According to r2SCAN+rVV10, C24H26Cl2CoN4O16 (P-1, no. 2) has an elastic modulus c11 of 25.7 GPa, an elastic modulus c12 of 18.1 GPa, an elastic modulus c13 of 8.7 GPa, an elastic modulus c22 of 28.8 GPa, an elastic modulus c23 of 13.9 GPa and an elastic modulus c33 of 22.2 GPa.

At the r2SCAN level, TaNbB (Cmcm) shows an elastic modulus c44 of 143 GPa, an elastic modulus c55 of 157 GPa and an elastic modulus c66 of 150 GPa.

At the r2SCAN+U level, MgNi2O3 (P-3m1, no. 164) shows an enthalpy of formation of -1.8 eV per atom.

At the r2SCAN+rVV10 level, Cs2Hg2UBr6 (C2/m, no. 12) shows an average QTAIM atomic volume of Cs of 40.0 Å3, an average QTAIM atomic volume of Hg of 39.5 Å3, an average QTAIM atomic volume of U of 20.2 Å3 and an average QTAIM atomic volume of Br of 39.2 Å3.

At the r2SCAN with spin–orbit coupling level, β-CsSb (P21/c) shows a spin splitting of the valence band of 0.00 meV, a spin-splitting parameter α of the valence band of 0.00 eV Å, a CB spin splitting of 0.00 meV and a coefficient α of the linear-in-k spin splitting in the conduction band of 0.00 eV Å.

At the r2SCAN+U shifted to the HSE06 gap level, TlNiMo2O8 (P-3m1, no. 164) shows an index of refraction at 589 nm for light polarized perpendicular to the c-axis of 2.38 and a refractive index along the c axis at 589 nm of 2.66.

At the r2SCAN level, BaEu (P4/nmm, no. 129) shows a ρλ along the worst axis of 480 ×10⁻¹⁶ Ω m².

According to r2SCAN, BaSi6ON8 (Imm2) has an elastic modulus c44 of 74.8 GPa, an elastic modulus c55 of 139 GPa and an elastic modulus c66 of 96.5 GPa.

At the r2SCAN level, Sm2NiGa9Ge2 (P4/nmm) shows a ρλ along the worst axis of 62.7 ×10⁻¹⁶ Ω m².

According to r2SCAN shifted to the HSE06 gap with spin–orbit coupling, K2UO2Se2 (C2/m) has a n(589 nm) at 20° from the a axis of 2.00, a n(589 nm) at 11° from c of 2.62 and a n_b(589 nm) of 3.19.

According to r2SCAN with spin–orbit coupling, Sr2Bi2Se5 (P-3m1, no. 164) has a bandgap (r2SCAN, SOC included) of 0.40 eV.

According to r2SCAN+rVV10, Ba2Bi2S5 (C2/m, no. 12) has a calculated direct band gap of 1.73 eV and a calculated electronic band gap E_g with SOC included of 1.06 eV.